Simulation summary

| Formula | System | Theory | Remark | log10[uptake rate on W(110) / uptake rate on Si3N4] at 250 °C | log10[uptake rate on W(110) / uptake rate on Si3N4] at 400 °C | log10[uptake rate on W(110) / uptake rate on Si3N4] at 550 °C |
|---|---|---|---|---|---|---|
| bare W(110) versus amorphous Si3N4 with 4.3 NH2 and 4.3 NH per nm² | initial uptake of MoCl5 after the inhibitor benzenethiol (100 Pa; a layer with a one-molecule gap in each cell wherever it stays), precursor at 10 Pa | transition-state theory on rev-vdW-DF2//r²SCAN+rVV10 (no better than guessing on published processes) | this method missed its lab check on sticking probabilities; first steps on ideal surfaces, not a film's selectivity; one patch of a glass that a learned potential made; the slab has a lower form; this approach missed its lab check on selectivity; uptake on Si3N4 may be too high; uptake on W(110) is rough | 0.0 | 0.5 | 2.4 |